DFT results

r2SCAN+rVV10 run on bare Mo(110), C atom (bonded to 3 H and Al) of intact adsorbed AlHMe2, coverage 0.89 per nm² (remark: partly dissociated, with a bond stretched by over 18%; at best metastable, as a reacted form is lower) finished: C-H bond distance = 1.09 angstrom, C-Al bond distance = 1.95 angstrom, height relative to the topmost heavy atom of the surface before adsorption = 4.0 angstrom
r2SCAN+rVV10 run on hydroxylated alpha-phase Al₂O₃ (0001) with 15.3 × 10¹⁴ bridging OH groups per cm², C atom (in a molecule with no bond to the surface; bonded to 3 H and C; one of 3 alike) of intact adsorbed tBuCOOH, adsorption density 0.73 nm⁻² finished: C-H bond distance = 1.09 angstrom, bond length d(C-C) = 1.53 angstrom, height relative to the topmost heavy atom of the surface before adsorption = 5.1 angstrom